PBEsol ΔSCF on r²SCAN+rVV10 geometries gives a C atom (in C11H19O2; bonded to O and 2 C; one of 2 alike) of reacted 2,2,6,6-tetramethyl-3,5-heptanedione (enol) (split into C11H19O2 (on Zr) and H (on O)) on hydroxylated monoclinic ZrO2 (-111) facet with 4.5 μ-OH groups per nm² (adsorbed at a surface density of 0.56 × 10¹⁴ per cm²) (remark: not checked against measurements; other products may be lower; less sure, as electrons probably drifted into a level that the hole pulls down) a core-level C 1s binding-energy shift (relative to C bonded to O and 2 C in gaseous Hthd, a mean over 2 such atoms) of -0.81 eV.
PBEsol ΔSCF on r²SCAN+rVV10 geometries predicts that a C atom (in C7H11NZr; bonded to H, 2 C and Zr; one of 5 alike) of the adsorbed product of the step O-H* + O-Zr(C5H5)(NMe2)2* → (O)2Zr(C5H5)(NMe2)* + HNMe2 (earlier: ZrCp(NMe2)3 binds at O-H and loses NMe2 as HNMe2) on hydroxylated (-111) face of monoclinic-phase HfO2 bearing 2.3 terminal and 2.3 bridging OH groups per square nanometer (adsorbed at a surface density of 0.76 × 10¹⁴ per cm²) (remark: not checked against measurements; the product may have lower forms) has a core-level C 1s binding-energy shift (relative to C bonded to H, 2 C and Zr in gaseous ZrCp(NMe2)3) of -0.47 eV.
PBEsol ΔSCF on r²SCAN+rVV10 geometries predicts that a C atom (in C10H10LaO3; bonded to H and 2 C; C-C 1.38 to 1.42 Å) of the adsorbed product of the step O-La(C5H5)2* + O3 → O-La(C5H5)(C5H5O3)* (earlier: LaCp3 binds at O-H and loses Cp as CpH) on low-cristobalite SiO2 (101) facet terminated by single silanols at 4.9/nm² (adsorbed at a surface density of 0.61 × 10¹⁴ per cm²) (remark: not checked against measurements; the product may have lower forms; less sure, as electrons probably drifted into a level that the hole pulls down) has a core-level C 1s binding-energy shift (relative to C bonded to H, 2 C and La in gaseous LaCp3) of 0.16 eV.
r²SCAN ΔSCF on r²SCAN+rVV10 geometries predicts that a C atom (in C8H20N2OTa; bonded to 2 H, N and C; one of 2 alike) of the adsorbed product of the step O-Ta(NtBu)(NEt2)2* + H2O → O-Ta(NtBu)(NEt2)(OH)* + HNEt2 (earlier: Ta(NtBu)(NEt2)3 binds at O-H and loses NEt2 as HNEt2) on amorphous InGaZnO4 with 6.9 OH groups/nm² (adsorbed at a surface density of 0.86 × 10¹⁴ per cm²) (remark: not checked against measurements; one small patch, and a learned potential made the glass; the surface is metastable, as it has a lower form; the product may have lower forms) has a core-level C 1s binding-energy shift (relative to C bonded to 2 H, N and C in gaseous Ta(NtBu)(NEt2)3, a mean over 6 such atoms) of -1.11 eV, an initial-state part of the C 1s shift (relative to C bonded to 2 H, N and C in gaseous Ta(NtBu)(NEt2)3, a mean over 6 such atoms) of -0.30 eV and a final-state (screening) part of the C 1s shift (relative to C bonded to 2 H, N and C in gaseous Ta(NtBu)(NEt2)3, a mean over 6 such atoms) of -0.81 eV.
RPBE ΔSCF on r²SCAN+rVV10 geometries gives a C atom (bonded to H and 2 C, and to Mo of the surface; C-C 1.43 to 1.45 Å, C-surface Mo 2.53 Å; one of 3 alike) of intact adsorbed benzaldehyde on pristine Mo(110) (adsorbed at a surface density of 0.89 × 10¹⁴ per cm²) (remark: not checked against measurements) a core-level C 1s binding-energy shift (relative to C bonded to H and 2 C in gaseous benzaldehyde, a mean over 3 such atoms, after adding the adsorbate-free surface's work function) of -1.56 eV.
PBEsol ΔSCF on r²SCAN+rVV10 geometries gives a C atom (bonded to H, 2 C and Ru; one of 4 alike) of intact adsorbed tricarbonyl(1,3-cyclohexadiene)ruthenium on bare Co(0001) (coverage 1.19 per nm²) (remark: not checked against measurements) a core-level C 1s binding-energy shift (relative to C bonded to H, 2 C and Ru in gaseous Ru(chd)(CO)3, a mean over 4 such atoms, after adding the adsorbate-free surface's work function) of -1.41 eV.
HSE06 ΔSCF on r²SCAN+rVV10 geometries gives a C atom (in C2H7Si; bonded to 3 H and Si; one of 2 alike) of reacted SiHMe3 (split into C2H7Si (on N) and CH3 (on Ga)) on pristine GaN (10-10) facet (adsorbed at a surface density of 1.01 × 10¹⁴ per cm²) (remark: not checked against measurements; other products may be lower) a core-level C 1s binding-energy shift (relative to C bonded to 3 H and Si in gaseous SiHMe3) of -0.65 eV.
r²SCAN ΔSCF on r²SCAN+rVV10 geometries gives a C atom (bonded to 3 H and O; one of 4 alike) of intact adsorbed Zr(OMe)4 on hydroxylated α-Al2O3 (0001) facet with bridge-bonded OH at a surface concentration of 15.3/nm² (adsorbed at a surface density of 0.73 × 10¹⁴ per cm²) (remark: not checked against measurements) a core-level C 1s binding-energy shift (relative to C bonded to 3 H and O in gaseous Zr(OMe)4) of -1.77 eV, an initial-state part of the C 1s shift (relative to C bonded to 3 H and O in gaseous Zr(OMe)4) of -0.93 eV and a final-state (screening) part of the C 1s shift (relative to C bonded to 3 H and O in gaseous Zr(OMe)4) of -0.84 eV.
r²SCAN ΔSCF on r²SCAN+rVV10 geometries predicts that a C atom (bonded to 2 H, C and S) of intact adsorbed EtSH on bare β-Ga2O3(010) (coverage 0.73 per nm²) (remark: not checked against measurements; the surface is metastable, as it has a lower form; at best metastable, as a reacted form is lower) has a core-level C 1s binding-energy shift (relative to C bonded to 2 H, C and S in gaseous EtSH) of 0.18 eV, an initial-state part of the C 1s shift (relative to C bonded to 2 H, C and S in gaseous EtSH) of 1.48 eV and a final-state (screening) part of the C 1s shift (relative to C bonded to 2 H, C and S in gaseous EtSH) of -1.30 eV.
r²SCAN ΔSCF on r²SCAN+rVV10 geometries predicts that a C atom (in a molecule with no bond to the surface; bonded to 2 H, N and C) of intact adsorbed BuNH2 on Si(100)-2×1 surface saturated with H–Si–Si–OH dimers, all oriented the same way within a row (adsorbed at a surface density of 0.85 × 10¹⁴ per cm²) (remark: not checked against measurements; the surface is metastable, as it has a lower form) has a core-level C 1s binding-energy shift (relative to C bonded to 2 H, N and C in gaseous BuNH2) of -0.84 eV, an initial-state part of the C 1s shift (relative to C bonded to 2 H, N and C in gaseous BuNH2) of 0.44 eV and a final-state (screening) part of the C 1s shift (relative to C bonded to 2 H, N and C in gaseous BuNH2) of -1.28 eV.
r²SCAN ΔSCF on r²SCAN+rVV10 geometries predicts that a C atom (in a molecule with no bond to the surface; bonded to 3 H and C; one of 9 alike) of intact adsorbed Ta(NtBu)(NEt2)3 on β-Si3N4(0001) termination carrying 6.0 NH2 + 6.0 NH per nm² (adsorbed at a surface density of 0.67 × 10¹⁴ per cm²) (remark: not checked against measurements) has a core-level C 1s binding-energy shift (relative to C bonded to 3 H and C in gaseous Ta(NtBu)(NEt2)3, a mean over 9 such atoms) of -0.79 eV, an initial-state part of the C 1s shift (relative to C bonded to 3 H and C in gaseous Ta(NtBu)(NEt2)3, a mean over 9 such atoms) of 0.06 eV and a final-state (screening) part of the C 1s shift (relative to C bonded to 3 H and C in gaseous Ta(NtBu)(NEt2)3, a mean over 9 such atoms) of -0.85 eV.
PBEsol ΔSCF on r²SCAN+rVV10 geometries gives a C atom (bonded to N and 3 C; C-N 1.50 Å, C-C 1.52 to 1.53 Å) of intact adsorbed Mo(NtBu)2(NMe2)2 on pristine Ru(0001) (adsorbed at a surface density of 0.63 × 10¹⁴ per cm²) (remark: not checked against measurements; partly dissociated, with a bond stretched by over 18%) a core-level C 1s binding-energy shift (relative to C bonded to N and 3 C in gaseous Mo(NtBu)2(NMe2)2, after adding the adsorbate-free surface's work function) of -0.24 eV.